Calculations on BaCuAl6 in P4/mmm with LDA yield a density of states within about 0.2 eV of the Fermi level of 0.285 states/eV per atom.
Calculations on Mo₃RhAl₄ in No. 65 (constrained to the Ru₃RhAl₄ lattice) with PBEsol yield a density of states within about 0.2 eV of the Fermi level of 0.678 states/eV per atom.
Calculations on AgO in No. 131 with WC yield a density of states within about 0.2 eV of the Fermi level of 0.441 states/eV per atom and a mean Fermi velocity of 3.584 10⁵ m/s.
Calculations on Pb₄CGe₃ in No. 115 with HSE12 yield a density of states within about 0.2 eV of the Fermi level of 0.190 states/eV per atom.
With HSE12, we obtain for NbCoPdSi₂ in No. 119 a density of states within about 0.2 eV of the Fermi level of 0.140 states/eV per atom, a spin polarisation near the Fermi level of -9.34 % and a largest spin moment on one atom of 1.764 μB.
With HSE06, we obtain for In₄AlAs₃Sb₂ in No. 160 ((0001) in-plane biaxial strain of -0.75%) a density of states within about 0.2 eV of the Fermi level of 0.023 states/eV per atom, an energy relative to the unstrained cell of 1.190 meV/atom and a mean in-plane stress, positive in tension of -0.856 GPa.
Calculations on Ca₂Li₃Ga in No. 8 (constrained to the Ca₂Au₃Ga lattice) with HSE06 yield a density of states within about 0.2 eV of the Fermi level of 0.480 states/eV per atom.
Calculations on MgZr₂Al in No. 139 with rev-vdW-DF2 yield a density of states within about 0.2 eV of the Fermi level of 0.929 states/eV per atom and a mean Fermi velocity of 3.698 10⁵ m/s.
Calculations on A15 Nb₃Au with LDA yield a density of states within about 0.2 eV of the Fermi level of 1.481 states/eV per atom.
Calculations on TiV2 in I4/mmm with r2SCAN yield a density of states within about 0.2 eV of the Fermi level of 1.415 states/eV per atom, a mean Fermi velocity of 2.876 10⁵ m/s, a Drude plasma energy (mean over directions) of 5.082 eV, a Drude plasma energy (in the basal plane) of 5.469 eV, a Drude plasma energy (along c) of 4.202 eV and a resistivity times mean free path, ρλ (mean over directions) of 6.410 10⁻¹⁶ Ω m².
With r2SCAN, we obtain for ordered Ge₀.₅Sn₀.₅ in No. 51 a density of states within about 0.2 eV of the Fermi level of 0.063 states/eV per atom, a shear modulus (Hill average) of 33.46 GPa, a Young's modulus (Hill average) of 83.11 GPa, a Poisson's ratio (Hill average) of 0.242, a Vickers hardness (empirical estimate) of 5.052 GPa and a longitudinal speed of sound in a polycrystal of 4.225 km/s.
Calculations on InGaSbN in No. 129 with HSE06 yield a density of states within about 0.2 eV of the Fermi level of 0.211 states/eV per atom.
With PBEsol, we obtain for ScNbSn in No. 129 a density of states within about 0.2 eV of the Fermi level of 1.031 states/eV per atom, a Drude plasma energy (mean over directions) of 3.460 eV, a Drude plasma energy (in the basal plane) of 3.681 eV, a Drude plasma energy (along c) of 2.970 eV, a resistivity times mean free path, ρλ (mean over directions) of 11.94 10⁻¹⁶ Ω m² and a resistivity times mean free path, ρλ (in the basal plane) of 11.34 10⁻¹⁶ Ω m².
With LAK, we obtain for CdIrNiPb in No. 216 a density of states within about 0.2 eV of the Fermi level of 0.816 states/eV per atom and a mean Fermi velocity of 3.620 10⁵ m/s.
Calculations on TaTiNb₄Si₄ in No. 83 with SOGGA yield a density of states within about 0.2 eV of the Fermi level of 0.553 states/eV per atom.
With HSE06, we obtain for ordered Hf₀.₅Zr₀.₅Mn₂ in No. 216 (uniaxial strain ∥ [110]: -0.5%) a density of states within about 0.2 eV of the Fermi level of 0.657 states/eV per atom, a spin polarisation near the Fermi level of -40.20 % and a largest spin moment on one atom of 3.809 μB.
Calculations on YPd₆Si in No. 123 with r²SCAN+rVV10 yield a density of states within about 0.2 eV of the Fermi level of 0.367 states/eV per atom.
Calculations on BaAuZn₂Ga in No. 107 with r2SCAN yield a density of states within about 0.2 eV of the Fermi level of 0.503 states/eV per atom, a Drude plasma energy (mean over directions) of 4.123 eV, a Drude plasma energy (in the basal plane) of 4.022 eV, a Drude plasma energy (along c) of 4.317 eV, a resistivity times mean free path, ρλ (mean over directions) of 18.99 10⁻¹⁶ Ω m² and a resistivity times mean free path, ρλ (in the basal plane) of 17.09 10⁻¹⁶ Ω m².
Calculations on YAuSi in No. 186 with HISS+SOC yield a density of states within about 0.2 eV of the Fermi level of 0.340 states/eV per atom.
Calculations on Hf₆N₂O in No. 162 with LDA yield a density of states within about 0.2 eV of the Fermi level of 0.683 states/eV per atom.
With HSE06, we obtain for MgZrCuZn in No. 216 a density of states within about 0.2 eV of the Fermi level of 0.354 states/eV per atom, a mean Fermi velocity of 6.959 10⁵ m/s, a shear modulus (Hill average) of 53.64 GPa, a Young's modulus (Hill average) of 135.1 GPa, an elastic constant C11 of 139.4 GPa and an elastic constant C12 of 70.88 GPa.
Calculations on HfMoS₃Te in No. 156 with LDA yield a density of states within about 0.2 eV of the Fermi level of 0.612 states/eV per atom.
Calculations on Zr₂CO in No. 166 (under 6 GPa) with r²SCAN+rVV10 yield a density of states within about 0.2 eV of the Fermi level of 0.276 states/eV per atom, a mean Fermi velocity of 6.924 10⁵ m/s, a Drude plasma energy (mean over directions) of 6.134 eV, a Drude plasma energy (in the basal plane) of 6.993 eV, a Drude plasma energy (along c) of 3.884 eV and a resistivity times mean free path, ρλ (mean over directions) of 11.49 10⁻¹⁶ Ω m².
Calculations on WMo in Cmmm (on the lattice of TaMo) with HSE06 yield a density of states within about 0.2 eV of the Fermi level of 0.355 states/eV per atom and a mean Fermi velocity of 9.409 10⁵ m/s.